{"formula": "H2O adsorbed on Al/Cu-terminated η2-CuAl(001) (axes b < c < a)", "xc": "rev-vdW-DF2", "shortest bond from adsorbate O to surface Al [Å]": 2.01, "longest O-H bond length within the adsorbate [Å]": 0.99}
{"formula": "OH adsorbed on hydroxylated α-Al2O3(1-102), with 4.1 terminal OH and 4.1 bridging OH per nm²", "case": "adsorbed without dissociation, 0.82/nm²", "xc": "r²SCAN+rVV10", "remark": "a bond of the surface opens", "shortest bond from adsorbate O to surface Al [Å]": 1.78, "shortest hydrogen bond (O-H···O, from the surface's H to the acceptor) [Å]": 1.40, "largest change in O-H bond length on adsorption [Å]": -0.003}